Simulation summary

Formula	Case	Theory	Remark	Result
surface reaction CH$_3$N(CH$_3$)CH$_2$CH_ads → N(CH$_3$)$_2$_ads + CH$_2$CH_ads on CoSi$_2$(111), Si termination	-	harmonic transition-state theory on rev-vdW-DF2	this method missed its lab check on barriers; no saddle was found on the path	log10(k$_1$/s⁻¹), forward step, T = 200 °C 6.6; log10(k$_1$/s⁻¹), forward step, T = 300 °C 8.3; log10(k$_1$/s⁻¹), forward step, T = 400 °C 9.5; base-10 logarithm of the per-site reverse rate constant in s⁻¹ at 300 °C and unit coverages 8.1
the reaction CH3CHC* → CH2CHC* + H* on N-terminated ε-TaN(10-11)	-	harmonic transition-state theory on RPBE//rev-vdW-DF2	-	log10(k$_1$/s⁻¹), forward step, T = 200 °C 3.7; log10(k$_1$/s⁻¹), forward step, T = 300 °C 5.1; log10(k$_1$/s⁻¹), forward step, T = 400 °C 6.2; base-10 logarithm of the per-site reverse rate constant in s⁻¹ at 300 °C and unit coverages 2.4
bond scission in SiH$_2$I$_2$* giving SiHI$_2$* + H* on Si-terminated tetragonal MoSi$_2$(112) after adsorption of an additional 16.9 Si atoms nm⁻²	surface cell area 1.24 nm²	harmonic transition-state theory on optB88-vdW//rev-vdW-DF2	the same calculation in rev-vdW-DF2 missed its lab check on clean surfaces' barriers; the surface itself rearranges; the layer rearranges into a lower form than its reference; the layer has a lower arrangement that the search missed; counts from the reactant's rearranged layer; a lower path, on which other bonds change too, may exist	log10(k$_1$/s⁻¹), forward step, T = 200 °C 10.1; log10(k$_1$/s⁻¹), forward step, T = 300 °C 10.5; log10(k$_1$/s⁻¹), forward step, T = 400 °C 10.9; base-10 logarithm of the per-site reverse rate constant in s⁻¹ at 300 °C and unit coverages -1.0
reaction N2H4* → 2 NH2* on Ru(0001) precovered with 1.3 PhEt per nm²	1.59 nm² cell, PhEt: ethylbenzene	harmonic transition-state theory on RPBE//rev-vdW-DF2	-	log10(k$_1$/s⁻¹), forward step, T = 200 °C 10.4; log10(k$_1$/s⁻¹), forward step, T = 300 °C 10.9; log10(k$_1$/s⁻¹), forward step, T = 400 °C 11.3; base-10 logarithm of the per-site reverse rate constant in s⁻¹ at 300 °C and unit coverages -4.5
elementary step Al(N(CH$_3$)$_2$)3* + Ta(CH$_3$)$_3$Cl$_2$* → Al(N(CH$_3$)$_2$)3Cl* + Ta(CH$_3$)$_3$Cl* over Al$_3$Ta(110) with Al termination	-	harmonic transition-state theory on r2SCAN+rVV10//rev-vdW-DF2	the same calculation in rev-vdW-DF2 missed its lab check on barriers; an adsorbed state has a lower form, perhaps behind a barrier	log10 k$_{fwd}$ (s⁻¹ per site, unit coverages) at 200 °C 4.7; log10 k$_{fwd}$ (s⁻¹ per site, unit coverages) at 300 °C 5.5; log10 k$_{fwd}$ (s⁻¹ per site, unit coverages) at 400 °C 6.1
reaction Rh(CH2CHCHCH2)(Cp)* → Rh(CH2CHCCH2)(Cp)* + H* on Rh(211)	-	harmonic transition-state theory on rev-vdW-DF2	this method missed its lab check on barriers	log10(k$_1$/s⁻¹), forward step, T = 200 °C 3.9; log10(k$_1$/s⁻¹), forward step, T = 300 °C 5.4; log10(k$_1$/s⁻¹), forward step, T = 400 °C 6.5; base-10 logarithm of the per-site reverse rate constant in s⁻¹ at 300 °C and unit coverages -1.9; log10 of the reactive sticking coefficient at 300 °C 0.0
elementary step *HI → *H + *I on Co(0001)	-	harmonic transition-state theory on RPBE//rev-vdW-DF2	no saddle was found on the path	log10(k$_1$/s⁻¹), forward step, T = 200 °C 13.0; log10(k$_1$/s⁻¹), forward step, T = 300 °C 13.1; log10(k$_1$/s⁻¹), forward step, T = 400 °C 13.1; base-10 logarithm of the per-site reverse rate constant in s⁻¹ at 300 °C and unit coverages -3.5; log10 of the reactive sticking coefficient at 300 °C -2.5
Al(CH$_3$)$_2$F(a) → Al(CH$_3$)$_2$(a) + F(a) on the Mo(111) facet	-	harmonic transition-state theory on r2SCAN+rVV10//rev-vdW-DF2	the same calculation in rev-vdW-DF2 missed its lab check on barriers	log10(k$_1$/s⁻¹), forward step, T = 200 °C 3.9; log10(k$_1$/s⁻¹), forward step, T = 300 °C 5.5; log10(k$_1$/s⁻¹), forward step, T = 400 °C 6.6; base-10 logarithm of the per-site reverse rate constant in s⁻¹ at 300 °C and unit coverages 10.8; log10 of the reactive sticking coefficient at 300 °C 0.0
reaction Ti(CH3)* + H* → Ti* + CH4* on Si-terminated C54-TiSi2(111)	-	harmonic transition-state theory on RPBE//rev-vdW-DF2	the saddle is only one stage's, and another may be higher; DFT didn't follow the whole path	log10 k$_{fwd}$ (s⁻¹ per site, unit coverages) at 200 °C 8.0; log10 k$_{fwd}$ (s⁻¹ per site, unit coverages) at 300 °C 8.7; log10 k$_{fwd}$ (s⁻¹ per site, unit coverages) at 400 °C 9.2; base-10 logarithm of the per-site reverse rate constant in s⁻¹ at 300 °C and unit coverages 6.3
reaction SiCH3* + H* → CH4* + Si* on Si-terminated MnP-type RhSi(011) (axes b < a < c)	-	harmonic transition-state theory on rev-vdW-DF2	this method missed its lab check on barriers	log10 k$_{fwd}$ (s⁻¹ per site, unit coverages) at 200 °C -5.4; log10 k$_{fwd}$ (s⁻¹ per site, unit coverages) at 300 °C -2.2; log10 k$_{fwd}$ (s⁻¹ per site, unit coverages) at 400 °C 0.0; base-10 logarithm of the per-site reverse rate constant in s⁻¹ at 300 °C and unit coverages -3.1
the reaction chain-C6* → CCCCC* + C* on Si-terminated TaSi2(10-12)	chain-C6: a chain of bare carbon atoms	harmonic transition-state theory on optB88-vdW//rev-vdW-DF2	the same calculation in rev-vdW-DF2 missed its lab check on barriers; the surface itself rearranges	log10(k$_1$/s⁻¹), forward step, T = 200 °C -6.5; log10(k$_1$/s⁻¹), forward step, T = 300 °C -3.0; log10(k$_1$/s⁻¹), forward step, T = 400 °C -0.6; base-10 logarithm of the per-site reverse rate constant in s⁻¹ at 300 °C and unit coverages 3.9
reaction cyclo[C(CCH2)CHCHCHCH]* → cyclo[C(C)CHCHCHCH]* + CH2* on Ni-terminated δ-Ni2Si(100) (axes b < a < c)	-	harmonic transition-state theory on optB88-vdW//rev-vdW-DF2	the same calculation in rev-vdW-DF2 missed its lab check on barriers	log10(k$_1$/s⁻¹), forward step, T = 200 °C -1.1; log10(k$_1$/s⁻¹), forward step, T = 300 °C 1.3; log10(k$_1$/s⁻¹), forward step, T = 400 °C 3.0; base-10 logarithm of the per-site reverse rate constant in s⁻¹ at 300 °C and unit coverages 8.1; log10 of the reactive sticking coefficient at 300 °C 0.0
scission of surface-bound CH$_2$C(C)CH$_2$ into surface-bound CH$_2$CC and CH$_2$ on the Al termination of θ-CuAl$_2$(001)	-	harmonic transition-state theory on RPBE//rev-vdW-DF2	the surface itself rearranges	log10(k$_1$/s⁻¹), forward step, T = 200 °C -3.6; log10(k$_1$/s⁻¹), forward step, T = 300 °C -0.6; log10(k$_1$/s⁻¹), forward step, T = 400 °C 1.5; base-10 logarithm of the per-site reverse rate constant in s⁻¹ at 300 °C and unit coverages -0.4
CH$_3$C(CH$_2$)CH$_3$* → CH$_3$C(CH$_2$)CH$_2$* + H* on the Si-terminated Mo$_3$Si(110) surface	-	harmonic transition-state theory on r2SCAN+rVV10//rev-vdW-DF2	the same calculation in rev-vdW-DF2 missed its lab check on barriers	log10(k$_1$/s⁻¹), forward step, T = 200 °C 7.0; log10(k$_1$/s⁻¹), forward step, T = 300 °C 7.9; log10(k$_1$/s⁻¹), forward step, T = 400 °C 8.4; base-10 logarithm of the per-site reverse rate constant in s⁻¹ at 300 °C and unit coverages 8.3; log10 of the reactive sticking coefficient at 300 °C -3.0
AlBrI* → AlI* + Br* on Al/Sc-terminated Al$_3$Sc(111)	-	harmonic transition-state theory on r2SCAN+rVV10//rev-vdW-DF2	the same calculation in rev-vdW-DF2 missed its lab check on barriers	log10(k$_1$/s⁻¹), forward step, T = 200 °C 10.8; log10(k$_1$/s⁻¹), forward step, T = 300 °C 11.1; log10(k$_1$/s⁻¹), forward step, T = 400 °C 11.3; base-10 logarithm of the per-site reverse rate constant in s⁻¹ at 300 °C and unit coverages 9.4
Me-amd* + SiCl* formation from SiClN(C(CH$_3$)(NCH$_3$))(CH$_3$)* on (111)-oriented, Ni/Si-terminated NiSi	Me-amd: N,N'-dimethylacetamidinate	harmonic transition-state theory on r2SCAN+rVV10//rev-vdW-DF2	the same calculation in rev-vdW-DF2 missed its lab check on barriers; no saddle, as the path falls straight to the products	log10(k$_1$/s⁻¹), forward step, T = 200 °C 13.0; log10(k$_1$/s⁻¹), forward step, T = 300 °C 13.1; log10(k$_1$/s⁻¹), forward step, T = 400 °C 13.1; base-10 logarithm of the per-site reverse rate constant in s⁻¹ at 300 °C and unit coverages 3.5